HfTa2Ru3 (P4/mmm) (on the lattice of HfZr2Ru3) was studied in LDA, where its mean density of states in a window of roughly ±0.2 eV centred on EF equals 1.300 states/eV per atom.
CuAu3I4 (P-43m, no. 215) was studied in r2SCAN, where its hole conductivity effective mass (directional harmonic mean) equals 0.170 m_e and its CuI–AuI mixing energy (F-43m endmembers as reference) equals 2.950 meV/atom.
CuCd2InS4 (I-42m, no. 121) was studied in PBEsol, where its theoretical E_gap equals 0.25 eV.
Nb3Mo3PtAl (R3, no. 146) was studied in r2SCAN (remark: doubtful: the average over energy may be far from the value at the Fermi level itself, and can even change the other way), where its mean density of states in a window of roughly ±0.2 eV centred on EF equals 1.149 states/eV per atom.
wolframite-type NiMoO4 (-2% biaxial strain in the (001) plane) was studied in MACE-MPA-0+D3(BJ) (machine-learned potential) (remark: not the ground state), where its strain energy per atom equals 7.885 meV/atom and its mean biaxial stress (tension positive) equals -6.039 GPa.
Within r2SCAN, ordered In0.5Al0.25Ga0.25P0.75As0.25 (Cm, no. 8) (+0.5% biaxial strain in the (010) plane) is found to have a frequency of the lowest Γ-point optical mode (negative values denote imaginary frequencies) of 68.23 1/cm, an average electronic part of the relative permittivity of 9.439 and a directionally averaged long-wavelength refractive index of 3.072.
SrPdSb (P-6m2, no. 187) (+3% uniaxial strain along [1-100], other dimensions held) was studied in LAK, where its mean density of states in a window of roughly ±0.2 eV centred on EF equals 0.523 states/eV per atom, its average electron speed at the Fermi level equals 5.832 10⁵ m/s and its tension-positive uniaxial stress equals 3.220 GPa.
Mg3BN3 (P4/mmm, no. 123) (started as P4/mmm) was studied in PBEsol, where its heat of formation equals -0.87 eV/atom.
ordered Mg0.75Zn0.25Se (Cmmm, no. 65) was studied in PBEsol (remark: doubtful), where its εs equals 30.3.
Cs2ZrCl6 (P-3m1, no. 164) (+1% uniaxial strain along [1-100]) was studied in HSE06, where its mean strain normal to the load axis equals -0.238 %.
Within PET-OMat-S (machine-learned potential), CuCd2GaTe4 (I-42m, no. 121) is found to have a heat of formation of -0.35 eV/atom.
Cs2SrSn2Se2S2 (C2/m, no. 12) was studied in PBEsol, where its V/N equals 32.4 Å³/atom.
PbGe9 (R3m, no. 160) was studied in r2SCAN, where its frequency of the lowest Γ-point optical mode (negative values denote imaginary frequencies) equals 31.56 1/cm.
Within PBEsol+D3, IF3 (Cmc21, no. 36) (remark: doubtful) is found to have a frequency of the lowest Γ-point optical mode (negative values denote imaginary frequencies) of 67.30 1/cm.
Within MACE-MPA-0 (machine-learned potential), HfRuNiSi2 (I-4m2, no. 119) is found to have a V/N of 14.6 Å³/atom.
3R-WS2 (R3m) (at 1.5 GPa) was studied in HSE06+D3(BJ), where its theoretical E_gap equals 1.44 eV. In the lab, WS2 (3R, R3m) at ambient pressure shows an optical gap of 2.07 eV.
Zr2MoAu (Fm-3m) (+2% biaxial strain in the (001) plane) was studied in EAM (force field) (remark: without LO-TO splitting), where its maximum zone-center phonon frequency (no LO-TO splitting) equals 186 1/cm.
Sc2ZnSnO6 (R3, no. 146) (+2% uniaxial strain along [0001], other dimensions held) was studied in GW (G0W0 from r2SCAN), where its theoretical smallest direct gap equals 5.003 eV.
KLa2NbO6 (C2/m, no. 12) (+2% biaxial strain in the (001) plane, other dimensions held) was studied in r2SCAN (remark: without LO-TO splitting), where its maximum zone-center phonon frequency (no LO-TO splitting) equals 780 1/cm.
Within r2SCAN, IrWO5 (Amm2, no. 38) is found to have an a of 3.760 Å, a b-axis length of 3.922 Å, a c-axis length of 12.34 Å, a ρ_calc of 8.324 g/cm^3 and an average nearest-neighbor distance ⟨dNN⟩ of 1.886 Å.
La4NAsSb2 (P2/m) was studied in PBEsol, where its frequency of the lowest Γ-point optical mode (negative values denote imaginary frequencies) equals -134.9 1/cm.
Within r2SCAN, Ca2RhPt3 (R-3m) is found to have a V/N of 18.3 Å³/atom.
Mg2Pd3Sb (P-3m1, no. 164) (+1.2% biaxial strain in the (0001) plane) was studied in HSE06 (remark: doubtful), where its strain energy per atom equals 3.298 meV/atom.
ScTaN2O (Ima2, no. 46) was studied in r2SCAN-L, where its average electron effective mass equals 0.40 m_e.